Calculated properties

Formula & Space group & System & Method & Result \\
\hline
1T-hafnium(IV) sulfide & - & atomically thin sheet, 2-layer & PET-OMAD-S+D3(BJ) (machine-learned potential) & cleavage energy 0.69 J/m² \\
CdI2-type stannic selenide & - & atomically thin sheet, 3-layer & PBE+D3(BJ) & ionization potential 5.90 eV \\
YScN2 & P4/nmm & - & r2SCAN meta-GGA & formation energy -2.06 eV per atom \\
Ni8GeSi3 & Pm & - & rev-vdW-DF2 & density of states within about 0.4 eV of the Fermi level 0.423 states/eV per atom \\